crystal	space group	system	theory	remark	result	experiment
Al3 Ga5 Ge1 O14	#1	-	r2SCAN meta-GGA	-	electronic permittivity by r2SCAN 3.67	-
Al1 Ni1 Pd4 Pt8	#127	-	r2SCAN meta-GGA	-	energy of formation -0.2 eV per atom	-
(101)-oriented Hf3 O8 Sn2 surface	#14	-	r2SCAN meta-GGA	perhaps lowered by a distortion	surface energy 1.1 J/m²	-
(0001)-oriented C2 N1 Pt2 Ti4 surface	#164	-	DFT (PBEsol)	-	work function 4.5 eV	-
gamma′-Ni3Ga	-	-	r2SCAN meta-GGA	-	energy of formation -0.3 eV per atom	-
(101)-oriented alpha-dysprosium sesquisulfide surface	-	-	r2SCAN meta-GGA	-	surface energy 0.6 J/m²	-
δ-tungsten monocarbide	-	-	r2SCAN meta-GGA	-	shear modulus 297 GPa; Young's modulus 715 GPa	shear modulus 274 GPa (δ-WC, hexagonal), Young's modulus 696 GPa (simple hexagonal)
O7 Pb1 V2	#176	-	r²SCAN+U	-	bulk modulus 28 GPa	-
Bi6 C14 Cs2 Pb1	#6	-	r²SCAN+rVV10	-	energy of formation -0.1 eV per atom	-
larnite (calcium orthosilicate)	-	-	HSE06 hybrid DFT	-	computed band gap 6.6 eV	-
Ba1 Bi2 Cs1 O12 Ta3	#166	-	r2SCAN meta-GGA	-	density 6.83 g/cm³; energy above competing phases 55 meV/atom; cohesive energy 6.03 eV/atom	-
zirconium monosilicide	#141	-	r2SCAN meta-GGA	-	shear modulus 96 GPa; Young's modulus 237 GPa	-
(100)-oriented half-Heusler PrNiBi surface	-	without spin polarization	r²SCAN+rVV10	-	surface energy 1.2 J/m²	-
KLaTiO4	P4/nmm	-	r2SCAN meta-GGA	-	density 4.85 g/cm³; energy above competing phases -23 meV/atom; cohesive energy 6.24 eV/atom	-
Mo1 Nb1 Ni3 Si1	#186	-	r2SCAN meta-GGA	-	density 8.71 g/cm³; energy above competing phases 44 meV/atom; cohesive energy 5.53 eV/atom; states at Fermi level 0.94 per eV per atom	-
Ca1 Hf1 N6 W2	#15	-	HSE06 hybrid DFT	-	volume 14 Å³ per atom	-
Hf9 S1 W4	#194	-	r2SCAN meta-GGA	-	energy of formation -0.3 eV per atom	-
B10 Nb2 S2 Sn1 Ti4	#187	-	r2SCAN meta-GGA	-	density 5.33 g/cm³; cohesive energy 6.40 eV/atom; states at Fermi level 0.256 per eV per atom	-
AgS	R-3m	-	HSE06 hybrid DFT	-	computed band gap 0.0 eV	-
(001)-oriented Cu1 O2 V1 surface	#12	on: cation	r²SCAN+U	-	adsorption energy of CO on a metal or metalloid ion -1.67 eV	-
LaSmYMgO5Cl	P21/c	-	r2SCAN meta-GGA	-	density 5.71 g/cm³; energy above competing phases 87 meV/atom	-
CaTiV2O7	Pnma	ion: Cu, by: interstitial, directions: 1	a learned potential (on structures that it relaxed and DFT didn't)	-	migration barrier for interstitial Cu along the easiest path, by a learned potential 0.68 eV	-
Cs4 Se1 Te3	#65	-	r²SCAN+rVV10	-	bulk modulus 15 GPa	-
Ca3Sn2GeTe6	P-3m1	(01-13) surface	r²SCAN+rVV10	-	surface energy 0.4 J/m²	-